Calculated properties

Sc4Mg3Hf (space group P4/mmm) by r²SCAN -> ω_p 3.08 eV, square root of the mean-square Fermi velocity 3.29 ×10⁵ m/s, interconnect figure of merit ρλ 18.3 ×10⁻¹⁶ Ω m², lowest free-carrier plasma energy 1.71 eV, highest plasma frequency ω_p in any direction 3.57 eV, ρ_0λ along the best axis 13.8 ×10⁻¹⁶ Ω m²
EuZrS3 (space group Pnma) by r²SCAN -> relative change in magnetic moment per unit volumetric strain, (dM/M)/(dV/V) 0.07, incompressibility K 58.4 GPa
Ti3GaN (space group P4/mbm) by r²SCAN -> 2p-projected electron count per N site in the occupied bands 4.2, occupied N 2p band centre relative to E_F -5.48 eV
MgTi2Co3 (space group P4/mmm) by r²SCAN -> ρλ figure of merit along the worst transport axis 14.9 ×10⁻¹⁶ Ω m², transport spin polarization P_t 73 %
NaBiSi2O6 (space group C2/c) by r²SCAN -> 2p-projected electron count per O site in the occupied bands 5.1, centre of gravity of the occupied O 2p states with respect to the top of the valence band -2.84 eV
Ti2Se3 (space group C2/c) by r²SCAN -> magnetization M 0.00 μB per atom
SrBiO(AsO4) (space group P-1) by r²SCAN -> elastic modulus c45 18.2 GPa, elastic modulus c46 3.4 GPa, elastic modulus c56 6.9 GPa
KLiPuO3 (space group P21/m) by r2SCAN shifted to the HSE06 gap -> principal refractive index at 589 nm (axis inclined 34° to c) 1.72, refractive index for 589 nm light polarised at an angle of 49° to the a-axis 2.01, refractive index along the b axis at 589 nm 2.06
MnCr2Te6 (space group C2/m) by r2SCAN+rVV10 -> ρλ figure of merit along the worst transport axis 40.5 ×10⁻¹⁶ Ω m², transport spin polarization P_t 17 %
TaRuRhGa (space group I-4m2), 99Ru Mössbauer spectrum by r²SCAN -> Ru Mössbauer isomer shift with respect to ruthenium metal -0.30 mm/s, nuclear quadrupole coupling constant of ruthenium 0.20 mm/s, Ru-site V_zz 2.64 ×10²¹ V/m², asymmetry parameter of the electric field gradient at Ru 0.00
YVPt6 (space group P4/mmm) by r²SCAN -> g(E_F) 0.61 per eV per atom
NiPd (space group R-3m) by r²SCAN -> Pd NQCC (absolute value) 62.9 MHz, highest zero-field quadrupole resonance frequency of the Pd nuclei 18.9 MHz
Sr2VN3 (space group Cmce) by r²SCAN -> m_h* along a 0.54 m₀, hole effective mass along the c axis 1.3 m₀, m_h* along b 3.2 m₀
SrRu2Ge2 (space group Fddd) by r²SCAN -> strontium 4d density of states at the Fermi energy per eV per strontium atom 0.074, ruthenium 4d density of states at the Fermi energy per eV per ruthenium atom 0.34, germanium 4s density of states at the Fermi energy per eV per germanium atom 0.008, germanium 4p density of states at the Fermi energy per eV per germanium atom 0.10
Sc4AgP (space group F-43m) by r²SCAN -> magnetization M 0.19 μB per atom
AuGaCr4S8 (space group F-43m) by r²SCAN -> mean-field critical temperature 242 K, paramagnetic Curie–Weiss temperature 203 K, energy width of the spin-wave spectrum 59 meV, maximum spin wave speed c_max 2.5 km s⁻¹
Sr3SiP4 (space group Pnma) by r²SCAN -> electron effective mass along [010] 0.81 m₀, electron effective mass along a 1.7 m₀, effective electron mass in the c direction 2.2 m₀
Sc2HfN2 (space group R-3m) by r²SCAN (remark: metallic, and in good metals electrons carry most of the heat) -> electronic contribution to the thermal conductivity (WF law, PBEsol, 300 K) 27 W/m-K, K/G 2.07, P-wave velocity V_P 5.82 km s⁻¹, transverse sound velocity 3.15 km s⁻¹, average speed of sound 3.52 km s⁻¹, Debye temp. 433 K, minimum lattice thermal conductivity 1.2 W/m-K
LaTaVGe2 (space group I-4m2) by r²SCAN (remark: With all its spins parallel, the crystal lies 21 meV per spin above this order in r2SCAN, which is far less than in the model. So its spins don't follow the model, and none of these values can be relied on) -> mean V spin magnetic moment including the spin polarization it induces 0.77 Bohr magnetons
NiNTe (space group P21/c) by HSE -> calculated electronic band gap E_g with SOC included 0.00 eV
Tl2Ag2MnO6 (space group C2/m) by r²SCAN -> magnetization M 0.00 μB per atom
TlIr(PO4)2 (space group C2/m) by r2SCAN shifted to the HSE06 gap -> refractive index along the b axis at 589 nm 1.21, refractive index n for 589 nm light polarised nearly normal to the b–c plane 1.83, principal refractive index at 589 nm (axis inclined 5° to c) 2.75
Pd7AgGe2 (space group I4/mmm) by r²SCAN -> ω_p 4.47 eV, square root of the mean-square Fermi velocity 6.25 ×10⁵ m/s, interconnect figure of merit ρλ 16.5 ×10⁻¹⁶ Ω m², lowest free-carrier plasma energy 4.36 eV, highest plasma frequency ω_p in any direction 4.53 eV, ρ_0λ along the best axis 15.3 ×10⁻¹⁶ Ω m²
Os2B3 (space group P63/mmc) by r²SCAN -> bare conduction-electron plasma energy E_p 4.92 eV, smallest eigenvalue of the unscreened plasma frequency tensor 3.71 eV, percentage of solar radiation absorbed by an opaque slab 52 %, luminous transmittance T_lum for a 10 nm thin film 37 %, width of the hyperbolic region 0.00 eV, average interband dielectric loss factor ε″ over the 800–2500 nm band 16